Calculated properties

| Formula | Symmetry | System | Theory | Remark | Result |
|---|---|---|---|---|---|
| encounter complex for gas-phase conversion of SnH2Cl2 and BH3 into SnH3Cl and BH2Cl by ligand exchange | - | in the singlet electronic state | PBE0-D3(BJ)//ωB97X-D3(BJ) | not checked against measurements | relative enthalpy at 298 K (vs. separated reactants) -70.4 kJ mol⁻¹ |
| magnesia | - | S_O center, charge +1, spin 1/2, about D2h symmetry, nucleus: Mg with 5 O at 1.94 to 2.14 Å and 1 S at 2.32 Å, 2.32 Å from the atom with the most spin, mean of 4 alike | r2SCAN on HSE06 geometries | the isotropic part lacks core polarization | ²⁵Mg Fermi contact term a_iso 1.36 MHz; anisotropic ²⁵Mg hyperfine coupling constant b (A∥ = a + 2b) -0.48 MHz |
| AlN(0001) with 0.75 ML F (relative to top-layer Al) and 6.0 HF nm⁻² adsorbed | - | surface area of 1.00 nm² per cell | RPBE//r2SCAN+rVV10 | a rebuilt layer, which a real surface needn't reach; the polar slab has an unscreened field | vacuum level shift relative to the unmodified surface, referenced to the electrostatic potential deep in the slab -0.27 eV |
| gallium(III) nitride | - | B_Ga–In_Ga complex, charge +1, spin 1/2, about C1 symmetry, nucleus: Ga with 4 N at 1.91 to 1.93 Å, 1.93 Å from the atom with the most spin | r2SCAN on HSE06 geometries | the isotropic part lacks core polarization; in a test radical the isotropic part was over 25% off the all-electron value | A_iso(⁶⁹Ga) -99.5 MHz; dipolar hyperfine coupling T(⁶⁹Ga) (A∥ = A_iso + 2T) -0.56 MHz |
| copper | Fm-3m | W–W solute pair (both atoms on Cu lattice sites), cell with 108 lattice sites, actual separation 3.64 Å, nominal site separation 3.57 Å, 4 mutual host neighbours | r2SCAN | this method missed its lab check on indium's pairs in Cu and Ag; the interaction reaches far, so further shells and periodic images may matter | binding energy (positive for attraction) 0.123 eV |
| alpha-Al2O3 | R-3c | interstitial Pt, charge -1, spin 1/2, about C1 symmetry, nucleus: O with 3 Al at 1.81 to 1.94 Å and 1 Pt at 2.23 Å, 2.23 Å from the atom with the most spin | PBEsol on HSE06 geometries | this charge is never the stable one | isotropic ¹⁷O HFCC -91.0 MHz; uniaxial hyperfine constant b of the oxygen-17 nucleus (A∥ = a + 2b) -22.3 MHz; C_Q(¹⁷O) 2.19 MHz; site spin magnetisation (Voronoi-cell integration) 0.136 electrons |
| amorphous ternary oxide containing indium and gallium in a mole ratio of 1 to 5 | - | Ga atom (bonded to 4 O; 2.24 Å from the defect) at an O vacancy (charge +2; the missing O was bonded to 3 Ga; nearest metals Ga at 1.4 Å, Ga at 2.2 Å, Ga at 2.4 Å, Ga at 3.4 Å and Ga at 3.5 Å) | r2SCAN | such values missed their lab check; a learned potential made the glass; the structure isn't a minimum in HSE06; includes a lasting rearrangement of the glass | C_Q (e²qQ/h) of ⁷¹Ga 21.6 MHz; η (EFG) 0.21 |
| an isolated pair of neutral Ta and Pb atoms | - | lowest electronic state found, spin-unrestricted | scalar-relativistic CCSD(T) | less sure, as one determinant describes the pair poorly; unlike r2SCAN's | net number of unpaired electrons at 1.6 Å 1 |